Crystal  Space group  Functional  Computed energy band gap [eV]
In3AlAs4  R3m  LDA  0.00
AgZn₂GaS₄  #31  PBEsol  1.58